First-principles data

Task: estimate the r2SCAN+rVV10 result for CsLiPaSe₃ (space group #63).
Answer: net magnetic moment 0.00 μB/atom

Q: What does r²SCAN give for MnIr₂Al₄ (space group #166)?
A: The net magnetic moment is 0.48 μB/atom.

Q: What does r²SCAN give for Zr6MnAu (space group I4/mmm)?
A: The net magnetic moment is 0.30 μB/atom.

Q: What does r2SCAN+U give for FePtGaO6 (space group P-31c)?
A: The net magnetic moment is 0.00 μB/atom.

Q: What does r2SCAN+U give for La₂NiPtO₆ (space group #12)?
A: The net magnetic moment is 0.00 μB/atom.

Task: estimate the r2SCAN+rVV10 result for Ta₄VTe₄ (space group #55).
Answer: net magnetic moment 0.04 μB/atom

Task: estimate the r²SCAN result for RaAgF₄ (space group #140).
Answer: net magnetic moment 0.00 μB/atom

Task: estimate the r²SCAN result for Mn₃CoSi₄ (space group #146).
Answer: net magnetic moment 0.78 μB/atom

Q: What does r²SCAN give for VCu₃Zn₂ (space group #123)?
A: The net magnetic moment is 0.00 μB/atom.

Task: estimate the r2SCAN+U result for BaLa4Cr4TiO15 (space group Cmmm).
Answer: net magnetic moment 0.00 μB/atom

Q: What does r²SCAN give for Nb4Fe2N (space group Fd-3m)?
A: The net magnetic moment is 0.69 μB/atom.

Task: estimate the r²SCAN result for Fe₆Pd₁₂N (space group #166).
Answer: net magnetic moment 1.26 μB/atom